## (110)-oriented Y₂Mo₃O₁₂ surface (Pba2)
r²SCAN results
remark: perhaps lowered by a distortion
surface energy: 0.6 J/m²